DFT results

| formula | space group | method | enthalpy of formation [eV/atom] |
|---|---|---|---|
| Co(PO2Cl2)Cl·H2O | P21/c | r2SCAN+U+rVV10 | -1.3 |